HF + Al(OH)₂(SbH₂)(H₂O) reaction yielding AlF(OH)₂(H₂O) + SbH₃ in water, 1 M in pure H2O, no dissociation, no explicit solvent waters by r²SCAN-D4/SMD//B3LYP-D4 (remark: checked against only a few measurements; the continuum hydrates HF too weakly) => ΔG of reaction (25 °C) -145.2 kJ/mol
CH₃C(O)OOH + SiH(GeH₃)₃ reaction yielding CH₃COOH + Si(OH)(GeH₃)₃ in water, 1 M in pure H2O, no dissociation, no explicit solvent waters by PBE0-D3(BJ)/SMD//B3LYP-D4 (remark: checked against only a few measurements) => ΔG of reaction (25 °C) -391.2 kJ/mol
the aqueous reaction Si(OH)(CH3)3 + HF → SiF(CH3)3 + H2O, undissociated molecules at 1 mol/L in pure water, no explicit solvent by DLPNO-CCSD(T)/CBS//B3LYP-D4 plus ωB97M-V/SMD solvation (remark: checked against only a few measurements; the continuum hydrates HF too weakly) => ΔG of reaction (25 °C) -43.5 kJ/mol
HF + SiH₂(OH)(PH₂) reaction yielding SiH₂F(OH) + PH₃ in water, 1 M in pure H2O, no dissociation, no explicit solvent waters by DLPNO-CCSD(T)/CBS//B3LYP-D4 plus ωB97M-V/SMD solvation (remark: checked against only a few measurements; the continuum hydrates HF too weakly) => ΔG of reaction (25 °C) -119.6 kJ/mol
CH₃C(O)OOH + SiH(OH)₂(SiH₃) reaction yielding CH₃COOH + Si(OH)₃(SiH₃) in water, 1 M in pure H2O, no dissociation, no explicit solvent waters by r²SCAN-D4/SMD//B3LYP-D4 (remark: checked against only a few measurements) => ΔG of reaction (25 °C) -441.3 kJ/mol
CH₃C(O)OOH + SiH(OH)(NH₂)(SiH₃) reaction yielding CH₃COOH + Si(OH)₂(NH₂)(SiH₃) in water, 1 M in pure H2O, no dissociation, no explicit solvent waters by LC-ωPBE-D3(BJ)/SMD//B3LYP-D4 (remark: checked against only a few measurements) => ΔG of reaction (25 °C) -447.9 kJ/mol
transformation of Ge(OH)₃(OGe(OH)₃) into P(O)(OH)₂(OGe(OH)₃) by aqueous H₃PO₄ with Ge(OH)₄ as the by-product, 1 M in pure H2O, no dissociation, no explicit solvent waters by LC-ωPBE-D3(BJ)/SMD//B3LYP-D4 (remark: checked against only a few measurements) => ΔG of reaction (25 °C) -1.7 kJ/mol
HCl + In(OH)₂(SbH₂)(H₂O) reaction yielding InCl(OH)₂(H₂O) + SbH₃ in water, 1 M in pure H2O, no dissociation, no explicit solvent waters by ωB97M-V/C-PCM//B3LYP-D4 (remark: checked against only a few measurements) => ΔG of reaction (25 °C) -33.7 kJ/mol